DFT results

formula & symmetry & system & functional & remark & result \\
\hline
weberite-type Na₂NiCrF₇ & - & neutral V_F center (next to 1 Cr and 1 Ni), pure-element reservoirs, 44-atom supercell & hybrid DFT (HSE06) & not the ground state; doubtful: it includes the strain energy of another functional's geometry & E_f 5.55 eV \\
monoclinic CsAu₂F₇ & C2/c, no. 15 & - & HISS+SOC & - & calculated band gap 5.17 eV \\